Within DFT-LDA, the (010) CoPtSi2 surface (#26) (17.7 Å film) is found to have a workfunction of 4.8 eV.